Simulation summary

Calculations on Co4AsP3S4 in Cm with PBEsol yield an alloy formation enthalpy from the Pmn21 parent compounds CoPS and CoAsS of 7.446 meV atom⁻¹.